Task: estimate the r2SCAN meta-GGA result for Cd4 S3 Se1 [Pmc2_1].
Answer: formation energy per atom -0.8 eV per atom

Q: What does HSE06 hybrid DFT give for Li1 Lu1 Ni1 Si1 [F-43m]?
A: The formation energy per atom is -0.6 eV per atom.

Q: What does HSE06 hybrid DFT give for Ge1 Ir1 Ta1 [P-42m]?
A: The formation energy per atom is -0.5 eV per atom.

Task: estimate the DFT-LDA result for As1 Ga2 In2 N2 Sb1 [C2] (remark: doubtful: it includes the strain energy of another functional's geometry).
Answer: formation energy per atom -0.2 eV per atom